DFT results

ordered W0.5Mo0.5S1.5Se0.5 (P3m1, trigonal) | PBE+D3(BJ) | lattice constant a 3.182 Å | c-axis length 24.50 Å
TiVSiGe (Pmm2, orthorhombic) | r2SCAN meta-GGA | lattice constant a 2.914 Å | b-axis length 8.136 Å | c-axis length 4.895 Å